First-principles data

Formula & Symmetry & Functional & Result \\
\hline
TiSiC$_{2}$ & P6$_{3}$mc, no. 186 & PET-OMat-S (machine-learned potential) & E$_{f}$ -0.08 eV atom⁻¹ \\
Ca3Sc2ZrO9 & P-3m1 & MACE-MPA-0 (machine-learned potential) & E$_{f}$ -2.97 eV atom⁻¹ \\
Ba$_{4}$Se$_{3}$ & R$\bar{3}$m, no. 166 & DFT-PBEsol & minimum optical phonon frequency ω$_{min}$ at the Γ point (imaginary modes negative) 32.70 cm^-1 \\
LaHfSbO6 & P312 & MS1 & median optical excitation energy 9.133 eV \\
Cd2SnSe3 & P-3m1 & DFT-r2SCAN & density 6.573 g/cm3; mean nearest-neighbour distance 2.883 angstrom; lattice parameter a 4.112 angstrom; unit-cell edge length c 10.01 angstrom; ⟨d$_{NN}$⟩ (Se site, 6-fold coordination) 2.903 angstrom \\
NiTi$_{4}$ & I4/m, no. 87 & EAM (force field) & elastic stiffness c44 71.49 GPa; Poisson's ratio (Hill) 0.364; longitudinal wave velocity of the polycrystalline aggregate 5.568 km s⁻¹; polycrystalline transverse sound velocity 2.574 km s⁻¹; Debye temperature Θ$_{D}$ from the average sound velocity 340.1 K \\
Mn$_{3}$Ge & Pm$\bar{3}$n, no. 223 & rev-vdW-DF2 & E$_{f}$ -0.04 eV atom⁻¹ \\
Zn$_{2}$Mg$_{2}$SSe$_{3}$ & P$\bar{4}$2$_{1}$m, no. 113 & DFT-HSE06 & E$_{f}$ -1.16 eV atom⁻¹ \\